## Ag3Al [Pmmn]
r2SCAN+rVV10 results
density of states N(E) averaged over approximately E_F ± 0.4 eV: 0.291 states/eV per atom